Simulation summary

Task: estimate the r2SCAN meta-GGA result for orthorhombic Ag$_{2}$Cr$_{3}$NbS$_{8}$ (silver chromium niobium sulfide) [P222$_{1}$].
Answer: hole mass (along a) 0.30 m_e, hole mass (along c) 0.94 m_e and hole mass (along b) 2.3 m_e

Task: estimate the r2SCAN meta-GGA result for trigonal AlBiO$_{6}$Te [P$\bar{3}$1c].
Answer: mean Bader basin volume (Bi) 17.8 Å³, mean Bader basin volume (Al) 3.2 Å³, mean Bader basin volume (Te) 8.4 Å³ and mean Bader basin volume (O) 13.8 Å³

Q: What does r2SCAN meta-GGA give for hexagonal Zr$_{5}$Al$_{4}$ intermetallic [P6$_{3}$/mcm]?
A: The volume is 19.9 Å³ per atom.

Task: estimate the r2SCAN meta-GGA result for tetragonal SrPdZnSn$_{2}$ intermetallic [P4/nmm].
Answer: calculated band gap with spin-orbit coupling 0.00 eV

Q: What does r2SCAN meta-GGA give for trigonal Ti$_{3}$Ni$_{4}$Zn$_{2}$ intermetallic [P$\bar{3}$m1]?
A: The reflectance (450 nm) is 56 %, the reflectance (550 nm) is 51 %, the reflectance (633 nm) is 51 % and the reflectance (650 nm) is 50 %.

Q: What does HSE06 hybrid DFT give for trigonal Cl$_{6}$Hg$_{3}$S$_{2}$Zr [P$\bar{3}$m1]?
A: The calculated least direct gap is 4.13 eV, the calculated band gap with spin-orbit coupling is 3.90 eV and the calculated least direct gap with spin-orbit coupling is 4.10 eV.

Task: estimate the r2SCAN+rVV10 shifted to the HSE06 gap result for Ba2PbUS6 [C2/m].
Answer: refractive index at 589 nm (along b) 3.25, refractive index at 589 nm (at 24° from c) 3.32 and refractive index at 589 nm (at 59° from a) 3.35

Q: What does r2SCAN meta-GGA give for monoclinic Ce$_{4}$Rh$_{4}$Si$_{3}$ (cerium rhodium silicide) [C2/c]?
A: The mean Bader basin volume (Ce) is 20.1 Å³, the mean Bader basin volume (Rh) is 21.1 Å³ and the mean Bader basin volume (Si) is 17.7 Å³.

Q: What does r2SCAN+rVV10 give for Th2IrI2 [C2/m]?
A: The formation energy is -1.28 eV per atom.

Task: estimate the r2SCAN meta-GGA result for Sc2SnSe [Pmmn].
Answer: states at Fermi level with spin-orbit coupling 0.26 per eV per atom

Q: What does r2SCAN meta-GGA give for orthorhombic TaZnAl intermetallic [Amm2]?
A: The volume is 14.9 Å³ per atom.

Task: estimate the r2SCAN+U shifted to the HSE06 gap result for monoclinic CrTi$_{2}$F$_{9}$ (chromium titanium fluoride) [C2].
Answer: refractive index at long wavelengths 1.53, electronic permittivity 2.33, refractive index at 589 nm 1.57, birefringence at long wavelengths 0.028, birefringence at 589 nm 0.048 and onset of direct absorption at 1 per μm 3.27 eV